Calculated properties

Compound, Space group, Theory, V/N [Å³ per atom]
monoclinic FeMnY2O6, P2_1/c, DFT (r2SCAN), 11.2